Computed values

[r2SCAN meta-GGA] In3O2F5 (Pnma): ⟨V_Bader⟩(In) = 11.0 Å^3, ⟨V_Bader⟩(O) = 12.0 Å^3, ⟨V_Bader⟩(F) = 11.9 Å^3
[r2SCAN+U+rVV10] K2NiBr6 (Fm-3m): ⟨V_Bader⟩(K) = 21.2 Å^3, ⟨V_Bader⟩(Ni) = 9.9 Å^3, ⟨V_Bader⟩(Br) = 33.0 Å^3
[r2SCAN meta-GGA] Sr2MgAu (R3m): ⟨V_Bader⟩(Sr) = 37.4 Å^3, ⟨V_Bader⟩(Mg) = 17.9 Å^3, ⟨V_Bader⟩(Au) = 57.3 Å^3
[r2SCAN meta-GGA] La6RhIr2 (C2/c): ⟨V_Bader⟩(La) = 32.6 Å^3, ⟨V_Bader⟩(Rh) = 33.6 Å^3, ⟨V_Bader⟩(Ir) = 34.6 Å^3
[r2SCAN meta-GGA] Cs2PtF6 (Fm-3m): ⟨V_Bader⟩(Cs) = 34.8 Å^3, ⟨V_Bader⟩(Pt) = 11.9 Å^3, ⟨V_Bader⟩(F) = 15.8 Å^3
[r2SCAN meta-GGA] AuBi (Cmcm): ⟨V_Bader⟩(Au) = 23.5 Å^3, ⟨V_Bader⟩(Bi) = 25.1 Å^3
[r2SCAN meta-GGA] MnPdRhS4 (Imma): ⟨V_Bader⟩(Mn) = 9.4 Å^3, ⟨V_Bader⟩(Pd) = 19.7 Å^3, ⟨V_Bader⟩(Rh) = 13.9 Å^3, ⟨V_Bader⟩(S) = 19.7 Å^3
[r2SCAN+rVV10] Ag2SbSeS2 (Cmc21): ⟨V_Bader⟩(Ag) = 22.4 Å^3, ⟨V_Bader⟩(Sb) = 24.2 Å^3, ⟨V_Bader⟩(Se) = 30.4 Å^3, ⟨V_Bader⟩(S) = 26.2 Å^3
[r2SCAN meta-GGA] 4H-Cu (P63/mmc): ⟨V_Bader⟩(Cu) = 11.4 Å^3
[r2SCAN+rVV10] Mg5Sb3 (Cm): ⟨V_Bader⟩(Mg) = 8.9 Å^3, ⟨V_Bader⟩(Sb) = 56.6 Å^3
[r2SCAN+U] Bi2ZnFeO6 (R3): ⟨V_Bader⟩(Bi) = 17.0 Å^3, ⟨V_Bader⟩(Zn) = 9.1 Å^3, ⟨V_Bader⟩(Fe) = 7.8 Å^3, ⟨V_Bader⟩(O) = 12.7 Å^3
[r2SCAN meta-GGA] CuAg2Zn4 (P1): ⟨V_Bader⟩(Cu) = 13.6 Å^3, ⟨V_Bader⟩(Ag) = 17.4 Å^3, ⟨V_Bader⟩(Zn) = 13.4 Å^3